Computed values

According to GLLB-SC, CsRbK2Sr4Bi4 (I4mm) (+1.6% biaxial strain in the (001) plane, other dimensions held) has a mean electron mass of 0.21 electron masses.
According to HSE06+BSE, CsFeO₆I (P312) (at 5 GPa) has a binding energy of the lowest direct exciton of 2.238 eV and an energy of the lowest bright exciton of 2.453 eV.